{"formula": "Sc2MoN4", "sg": "Fddd", "xc": "MS-B86bl", "hole mass (harmonic mean over directions) [m_e]": 0.957}
{"formula": "InAl5As4Sb2", "sg": "P3m1", "xc": "mTASK", "hole mass (harmonic mean over directions) [m_e]": 0.257}
{"formula": "Mg3BeSe4", "sg": "P-43m", "xc": "r2SCAN", "hole mass (harmonic mean over directions) [m_e]": 0.572, "highest zone-centre vibration of the computed cell [cm⁻¹]": 431.6, "energy of mixing from MgSe and BeSe in the F-43m structure [meV/atom]": 46.38}
{"formula": "CsLiCd3O4", "sg": "Cm", "xc": "PBEsol", "hole mass (harmonic mean over directions) [m_e]": 0.791, "shear modulus (Hill average) [GPa]": 26.60, "Young's modulus (Hill average) [GPa]": 71.27, "Poisson's ratio (Hill average)": 0.340, "longitudinal speed of sound in a polycrystal [km/s]": 4.154}
{"formula": "LuGaTe3", "sg": "Cmc2_1", "xc": "r2SCAN+rVV10", "hole mass (harmonic mean over directions) [m_e]": 0.324}
{"formula": "Cd2Al2Se5", "sg": "P-3m1", "xc": "SCAN", "hole mass (harmonic mean over directions) [m_e]": 0.713}
{"formula": "TiSiO4", "sg": "Cmmm", "xc": "WC", "hole mass (harmonic mean over directions) [m_e]": 1.748}
{"formula": "Ga2BAlN3As", "sg": "Pm", "xc": "r2SCAN", "hole mass (harmonic mean over directions) [m_e]": 0.347, "highest zone-centre vibration of the computed cell [cm⁻¹]": 858.4}
{"formula": "Si3GeS6Se2", "sg": "P1", "xc": "HSE06+D3(BJ)", "hole mass (harmonic mean over directions) [m_e]": 1.434, "shear modulus (Hill average) [GPa]": 7.78, "Young's modulus (Hill average) [GPa]": 20.47, "highest zone-centre vibration of the computed cell [cm⁻¹]": 611.0, "energy of mixing from Si2S3Se and Ge2S3Se in the Cm structure [meV/atom]": 2.405, "Poisson's ratio (Hill average)": 0.315}
{"formula": "PbYAgS2Se", "sg": "Cmcm", "xc": "r2SCAN+rVV10+SOC", "hole mass (harmonic mean over directions) [m_e]": 1.062}
{"formula": "ZnInGaHfN4", "sg": "Pm", "xc": "optB88-vdW", "hole mass (harmonic mean over directions) [m_e]": 0.274}
{"formula": "Pb4GeS4Se", "sg": "R3m", "xc": "r2SCAN+rVV10", "hole mass (harmonic mean over directions) [m_e]": 0.133}